First-principles data

When Fe_Mg in rock salt MgO (energetically preferred configuration in each charge state) is calculated with r²SCAN (remark: not checked against measurements), the defect relaxation volume for q = 0 is 1.8 Å^3.
We ran HSE06 on a Si atom (bonded to 1 O at 1.64 Å and 3 Si at 2.32 to 2.35 Å; 2.9 Å from the defect's centre; 2.4 Å into the Si from the interface) at a regular Si-Si bond with added F (charge +1; 0.6 Å into the Si from the interface) in a stack of Si(001)–SiO₂ interface model 3 (remark: one small model of the interface; the passivant doesn't stay bonded at the defect; the named bond stays whole, and another breaks) and found that its IAO partial charge on Si in the ground state is 0.47 e.
We ran rev-vdW-DF2 with spin-orbit coupling on the polar AbA BcB configuration of parallel bilayer MoSe₂ (sites labeled bottom to top, uppercase for anions, carriers induced equally by top and bottom gates, Fermi-Dirac occupations at 300 K, frozen geometry, potential in the vacuum above minus that below, each extrapolated to midway between the highest and lowest atoms) (remark: the same calculation in r2SCAN+rVV10 missed its lab check) and found that its potential step ΔV at 3×10¹³ cm⁻² hole doping is -35.1 mV, its potential step ΔV at 1×10¹³ cm⁻² hole doping is -48.3 mV, its potential step ΔV at 0.3×10¹³ cm⁻² hole doping is -52.8 mV, its electrostatic potential step Δφ in the undoped limit is -54.7 mV, its electrostatic potential jump at a sheet electron density of 0.3×10¹³ cm⁻² is -50.9 mV and its electrostatic potential jump at a sheet electron density of 1×10¹³ cm⁻² is -43.1 mV.
When CH₂CH₂OH/Ni(111) is calculated with r2SCAN+rVV10//rev-vdW-DF2 (remark: the same calculation in rev-vdW-DF2 missed its lab check), the formation energy referenced to gas-phase CH₄, H₂O and H₂ is 1.71 eV.